First-principles data

Mo1 S8 Sn2 Ta1 (Pmm2) by r2SCAN+rVV10 -> density of states within about 0.4 eV of the Fermi level 0.328 states/eV per atom
Ga7AlP8 (P-4m2) by GFN1-xTB (tight binding) -> volume 22.4 Å³ per atom